crystal	symmetry	theory	result
Fe$_{2}$Ni$_{5}$	R-3m	MACE-MPA-0 (machine-learned potential)	formation enthalpy 0.03 eV/atom
CuNiGe2O6	C2/c	PBE+U	magnetic moment 0.00 Bohr magnetons per atom